compound & space group & system & theory & min. optical phonon freq. at Γ (imag. as negative) [cm-1] \\
\hline
C15 NbCr2 & Fd-3m & +1% biaxial strain in the (001) plane & MACE-MPA-0 (machine-learned potential) & 142.6 \\